Computed values

When ordered Sr<sub>0.5</sub>Ca<sub>0.5</sub>GeTe<sub>0.5</sub>S<sub>1.5</sub> [Pm, #6] is calculated with PET-OMat-S (machine-learned potential), the shear modulus (Hill average) is 18.30 GPa, the Young's modulus (Hill average) is 44.44 GPa, the Poisson's ratio (Hill average) is 0.214, the longitudinal speed of sound in a polycrystal is 3.616 km/s, the transverse speed of sound in a polycrystal is 2.180 km/s and the elastic Debye temperature is 239.9 K.
When Heusler SnFeCo<sub>2</sub> is calculated with SevenNet-0 (machine-learned potential), the shear modulus (Hill average) is 22.72 GPa, the Young's modulus (Hill average) is 65.58 GPa, the elastic constant C11 is 200.8 GPa, the elastic constant C12 is 187.7 GPa, the elastic constant C44 is 48.71 GPa and the Poisson's ratio (Hill average) is 0.443.
We ran OFR2 on RuCrZrTa [P4mm, #99] and found that its net moment is 0.16 μB per atom.
We ran HSE06+D3(BJ) on YSbOS<sub>2</sub> [P4/nmm, #129] and found that its energy of formation is -1.94 eV per atom.
We ran HISS on PbBaTe<sub>2</sub> [R-3m, #166] (constrained to the SrPbTe<sub>2</sub> lattice) and found that its computed band gap is 2.41 eV.
We ran HISS on Au<sub>2</sub>RhZr [P4/mmm, #123] and found that its computed band gap is 0.00 eV.
When Mo<sub>5</sub>Ta [Cmmm, #65] ((001)-plane biaxial strain: -1%) is calculated with LDA, the density of states within about 0.2 eV of the Fermi level is 0.511 states/eV per atom.
We ran r²SCAN on Sn<sub>2</sub>CdBeAs<sub>4</sub> [I-4, #82] and found that its lattice constant a is 5.842 Å, its lattice constant c is 11.78 Å, its density is 5.439 g/cm³ and its mean distance to the nearest neighbour is 2.420 Å.
We ran optB86b-vdW on Ag<sub>2</sub>BC<sub>2</sub> [I4/mmm, #139] and found that its density of states within about 0.2 eV of the Fermi level is 0.370 states/eV per atom.
When ordered In<sub>0.25</sub>Al<sub>0.75</sub>P<sub>0.5</sub>Sb<sub>0.25</sub>As<sub>0.25</sub> [Amm2, #38] (external pressure of 3 GPa) is calculated with r²SCAN (remark: without LO-TO splitting), the top optical phonon is 412 cm⁻¹.
We ran LDA+SOC on ordered ZrSiTe<sub>0.5</sub>Se<sub>0.5</sub> [P4mm, #99] and found that its density of states within about 0.2 eV of the Fermi level is 0.092 states/eV per atom.
We ran rVV10 on SnNbS<sub>2</sub>Se<sub>2</sub> [P-3m1, #164] ((0001)-plane biaxial strain: -2.4%) (remark: without LO-TO splitting) and found that its top optical phonon is 352 cm⁻¹.